First-principles data

Task: estimate the TASK result for an interfacial N dangling bond backed by three Ga, with Cl added, in Si₃N₄ on the polar faces of Al₀.₂₅Ga₀.₇₅N (1.0 Å into the Al₀.₂₅Ga₀.₇₅N from its (000-1) nitrogen-face interface with Si₃N₄ (interface 2)) (remark: one site in one model; a metastable level in HSE06; a lower structure may be missing; the passivant doesn't stay bonded at the defect; the defect moves or rebonds away from this site; the same calculation in HSE06 missed its lab check).
Answer: transition level above valence band of Al0.25Ga0.75N (-1/-2) 1.14 eV